Calculated properties

MN15-L predicts that SrPb2Te3 [No. 164] has a mean electron mass of 0.20 electron masses.

PBEsol gives ordered ZrMo1.5W0.5O8 [No. 1] (+1% biaxial strain in the (001) plane) a mean electron mass of 1.84 electron masses.

HSE06 gives CdTiN2 [I-42d] (on the lattice of ZnTiN2) a mean electron mass of 0.47 electron masses.

r2SCAN gives Sc2S2Te [No. 71] a mean electron mass of 0.71 electron masses.

TASK gives Na2Bi2O2SSe [No. 99] a mean electron mass of 0.29 electron masses.

HSE06 gives Ag2AsOF5 [No. 44] a mean electron mass of 0.55 electron masses.

PBEsol predicts that Mg2CuScS4 [No. 121] (remark: doubtful) has a mean electron mass of 0.94 electron masses.

HSE06+D3(BJ) predicts that C3H9In [P42/n] (at 1.5 GPa) has a mean electron mass of 0.80 electron masses.

r2SCAN gives MgCd2Zn3Te6 [Cm] (-1.5% biaxial strain in the (010) plane) a mean electron mass of 0.13 electron masses.

PBEsol gives ordered Al0.875Ga0.125P0.25As0.75 [No. 25] a mean electron mass of 0.31 electron masses.

LDA predicts that SrAl2HfO6 [No. 155] has a mean electron mass of 0.68 electron masses.

r2SCAN predicts that SrCaGeO4 [No. 63] has a mean electron mass of 0.42 electron masses.

AM05 predicts that ordered AgAlS0.5Te1.5 [No. 1] (P1 order with 42% unlike pairs) has a mean electron mass of 0.14 electron masses.

r2SCAN+rVV10 gives BiFeO3 [No. 99] (+1.5% uniaxial strain along [100]) a mean electron mass of 0.34 electron masses.

PBEsol predicts that Rb2CsNbO4 [No. 121] has a mean electron mass of 0.53 electron masses.

HSE06 predicts that Rb3SbO4 [No. 44] (on the lattice of Cs3SbO4) has a mean electron mass of 0.47 electron masses.